1. Pd₂Au₃In (space group Fddd), substitutional Ga on the In site, 25% Ga: PBEsol density of electronic states g(E) within roughly 0.4 eV on either side of the Fermi level 0.354 states/eV per atom
2. Sr₂MgZn₄Si₃ (space group P4̄m2), neutral Sr vacancy, 30-atom cell: LDA density of electronic states g(E) within roughly 0.4 eV on either side of the Fermi level 0.302 states/eV per atom
3. Co₆NiCu₅ (space group Pm): PBEsol density of electronic states g(E) within roughly 0.4 eV on either side of the Fermi level 1.029 states/eV per atom, spin polarization P close to the Fermi level -65.13 %, largest on-site spin moment 1.667 Bohr magnetons
4. Cu2C3S3 (space group P-1): HSE06 (remark: doubtful: the average over energy may be far from the value at the Fermi level itself, and can even change the other way) density of electronic states g(E) within roughly 0.4 eV on either side of the Fermi level 0.126 states/eV per atom
5. Zr₃PdZn₂ (space group P4/mmm), neutral Pd vacancy, 24-atom cell: optB88-vdW density of electronic states g(E) within roughly 0.4 eV on either side of the Fermi level 0.841 states/eV per atom
6. AuAg₄CuSn₄ (space group Pm): PBEsol density of electronic states g(E) within roughly 0.4 eV on either side of the Fermi level 0.328 states/eV per atom
7. W2TiMoTe8 (space group Pmm2), Sb substituting for Ti, 1 in 4: optB88-vdW density of electronic states g(E) within roughly 0.4 eV on either side of the Fermi level 0.369 states/eV per atom
8. fluorite-type PtAl2 (space group Fm-3m), Cu substituting for Al, 1 in 16: r2SCAN density of electronic states g(E) within roughly 0.4 eV on either side of the Fermi level 0.383 states/eV per atom